Calculated properties

With PBEsol ΔSCF on r2SCAN+rVV10 geometries, we obtain for a surface Ti atom (bonded to 5 N, and to F of the adsorbate; level with the adsorbate-free surface's top heavy atom; one of 4 alike) beside the adsorbed product of the step WF6 → WF5* + F* on bare TiN(100) (coverage 0.86 per nm²) (remark: its lab check passed, but had no case like this; the program warned about the relaxation's electronic state; its calibration, in a metal, may not carry over; the product may have lower forms) a binding energy of the Ti 2p3/2 photoemission line (zero at the Fermi level, calibrated using one measured line) of 454.90 eV.